First-principles data

We ran PET-OMAD-S (machine-learned potential) on CdZn₄Se₄Te (I4̄m2) and found that its bulk modulus is 57 GPa. We ran r2SCAN+SOC on Sn substituting for Ti in TiSi2 (P3212) (1 in 9) (remark: doubtful: it includes the strain energy of another functional's geometry) and found that its substitution energy is 4.40 eV. When a (100) surface slab of SrTiN₂ (about 10 Å thick, with germanium in place of the outermost titanium) is calculated with HISS+SOC, the calculated smallest direct gap is 2.378 eV. We ran rVV10 on gallium-site tin (Sn_Ga) (site 1 of 2) in Ga₂PbBr₆ (R3) (site fraction 1/8) and found that its net spin moment of the cell is 1 μB and its largest spin moment on one atom is 0.205 μB.